DFT results

DFT (PBE) run on CaHBr, two-dimensional structure finished: effective mass of electrons = 0.68 mₑ